the La-Co-Bi compound La₃CoBi (I4/mcm) was studied in r2SCAN+rVV10, where its electrons per atom (filled shells, La 5d) equals 2.2, its band centre from the Fermi level (filled shells, La 5d) equals -2.15 eV, its electrons per atom (filled shells, La 4f) equals 0.2, its band centre from the Fermi level (filled shells, La 4f) equals -1.72 eV, its electrons per atom (filled shells, Co 3d) equals 7.9 and its band centre from the Fermi level (filled shells, Co 3d) equals -2.48 eV.

Within DFT (r2SCAN), the Zr-Cu-Ga compound Zr₃Cu₄Ga₂ (C2/m) is found to have an electrons per atom (filled shells, Ga 4p) of 2.8 and a band centre from the Fermi level (filled shells, Ga 4p) of -2.55 eV.

the La-Ir-Ga compound La₈IrGa₃ (P6₃mc) was studied in DFT (r2SCAN), where its electrons per atom (filled shells, La 5d) equals 2.2, its band centre from the Fermi level (filled shells, La 5d) equals -1.60 eV, its electrons per atom (filled shells, La 4f) equals 0.2, its band centre from the Fermi level (filled shells, La 4f) equals -1.29 eV, its electrons per atom (filled shells, Ir 5d) equals 7.8 and its band centre from the Fermi level (filled shells, Ir 5d) equals -2.97 eV.

ordered RbAlSn₀.₅Si₀.₅ (P4mm) was studied in DFT (r2SCAN), where its electrons per atom (filled shells, Sn 5p) equals 3.2, its band centre from the Fermi level (filled shells, Sn 5p) equals -2.12 eV, its electrons per atom (filled shells, Si 3p) equals 3.3 and its band centre from the Fermi level (filled shells, Si 3p) equals -2.28 eV.